Computed values

Q: What does r2SCAN+rVV10 give for orthorhombic Cs1 I1 Se2 Si6 Te4 Zr6 (space group Cmcm)?
A: The mean surface energy of the equilibrium shape is 0.38 J/m², the share of the equilibrium shape on its main form of face is 77 %, the flatness of the equilibrium shape is 6.93, the elongation of the equilibrium shape is 1.01, the sphericity of the equilibrium shape is 0.53 and the formation energy of a 5 nm particle is -0.951 eV per atom.

Task: estimate the r2SCAN+D4 result for orthorhombic Bi2Se3 (space group Pnma).
Answer: mean surface energy of the equilibrium shape 0.31 J/m², share of the equilibrium shape on its main form of face 41 %, flatness of the equilibrium shape 1.41, elongation of the equilibrium shape 1.44, sphericity of the equilibrium shape 0.84 and formation energy of a 5 nm particle -0.349 eV per atom

Q: What does r2SCAN+rVV10 give for PbFCl-type NdOCl (face: (0 0 1))?
A: The mean surface energy of the equilibrium shape is 0.73 J/m², the share of the equilibrium shape on its main form of face is 47 %, the flatness of the equilibrium shape is 2.45, the elongation of the equilibrium shape is 1, the sphericity of the equilibrium shape is 0.82 and the formation energy of a 5 nm particle is -3.349 eV per atom.

Task: estimate the r2SCAN+rVV10 result for monoclinic Ag1 La4 Te12 (space group Cm) (remark: with most of the surface rearranged).
Answer: mean surface energy of the equilibrium shape 0.45 J/m², share of the equilibrium shape on its main form of face 35 %, flatness of the equilibrium shape 1.71, elongation of the equilibrium shape 1.02, sphericity of the equilibrium shape 0.88 and formation energy of a 5 nm particle -1.035 eV per atom

Task: estimate the DFT-r2SCAN result for BaY2F8 (space group C2/m).
Answer: mean surface energy of the equilibrium shape 0.63 J/m², share of the equilibrium shape on its main form of face 27 %, flatness of the equilibrium shape 1.07, elongation of the equilibrium shape 1.03, sphericity of the equilibrium shape 0.91 and formation energy of a 5 nm particle -4.360 eV per atom

Q: What does r2SCAN+rVV10 give for monoclinic Bi12 Te17 (space group C2/m)?
A: The mean surface energy of the equilibrium shape is 0.22 J/m², the share of the equilibrium shape on its main form of face is 36 %, the flatness of the equilibrium shape is 2.07, the elongation of the equilibrium shape is 1.07 and the formation energy of a 5 nm particle is -0.104 eV per atom.

Task: estimate the DFT-r2SCAN result for tetragonal As1 Ca3 Cs1 Si1 (space group P4/nmm).
Answer: mean surface energy of the equilibrium shape 0.27 J/m², share of the equilibrium shape on its main form of face 60 %, flatness of the equilibrium shape 4.13, elongation of the equilibrium shape 1 and formation energy of a 5 nm particle -0.636 eV per atom

Task: estimate the DFT-r2SCAN result for orthorhombic CaZrO3.
Answer: mean surface energy of the equilibrium shape 1.36 J/m², share of the equilibrium shape on its main form of face 43 %, flatness of the equilibrium shape 1.01, elongation of the equilibrium shape 1.04, sphericity of the equilibrium shape 0.94 and formation energy of a 5 nm particle -3.455 eV per atom